Calculated properties

| Crystal | Space group | System | Functional | Result |
|---|---|---|---|---|
| ZrAl3-type Pd3In | I4/mmm, tetragonal | (001) surface plane, terminated by 2 Pd over PdIn and, on the other side, terminated by PdIn over 2 Pd | r2SCAN | surface energy γ̄ (mean of top and bottom surfaces) 1.64 J/m^2; mean tensile surface stress averaged over in-plane directions 2.2 N/m |
| Ti6Rh7Al16 | Fm-3m, cubic | (110) surface plane, terminated by Ti2Rh3Al8 over Ti2Al2 and, on the other side, terminated by Ti2Al2 over 2 Al | r2SCAN | surface energy γ̄ (mean of top and bottom surfaces) 1.90 J/m^2; mean tensile surface stress averaged over in-plane directions 2.1 N/m |
| TiTa3B4 | Pmm2, orthorhombic | (010) surface plane, terminated by TiTaB2 over Ta2B2 and, on the other side, terminated by Ta2B2 over TiTaB2 | r2SCAN | surface energy γ̄ (mean of top and bottom surfaces) 4.25 J/m^2; mean tensile surface stress averaged over in-plane directions 2.1 N/m |
| Mn3Ru3ZnP4 | P-6m2, hexagonal | (0001) surface plane, terminated by Ru3P3 over Mn3ZnP and, on the other side, terminated by Mn3ZnP over Ru3P3 | r2SCAN | surface energy γ̄ (mean of top and bottom surfaces) 1.59 J/m^2; mean tensile surface stress averaged over in-plane directions -1.0 N/m |
| Bi2NiGaO6 | R3, rhombohedral | (0001) surface plane, terminated by Ni over 3 O and, on the other side, terminated by Bi over 3 O | r2SCAN | surface energy γ̄ (mean of top and bottom surfaces) 0.72 J/m^2; mean tensile surface stress averaged over in-plane directions 1.3 N/m |
| Cu2ZnGeTeS3 | Cm, monoclinic | (20-1) surface plane, terminated by Cu2TeS over Zn and, on the other side, terminated by Ge over 2 S | r2SCAN | surface energy γ̄ (mean of top and bottom surfaces) 0.46 J/m^2; mean tensile surface stress averaged over in-plane directions 1.0 N/m |
| Cu2MgSiSeS3 | Cm, monoclinic | (001) surface plane, terminated by a half layer of Cu over 2 S and, on the other side, terminated by a half layer of Cu over SeS | r2SCAN | surface energy γ̄ (mean of top and bottom surfaces) 0.41 J/m^2; mean tensile surface stress averaged over in-plane directions -0.1 N/m |
| Sr4PdO6 | R-3c, rhombohedral | (10-11) surface plane, terminated by O over 2 Sr and, on the other side, terminated by Sr over O | r2SCAN | surface energy γ̄ (mean of top and bottom surfaces) 1.23 J/m^2; energy of filled surface states above the top of the valence band 0.36 eV; surface LUMO depth below the bulk conduction band minimum 0.78 eV; mean tensile surface stress averaged over in-plane directions 0.7 N/m |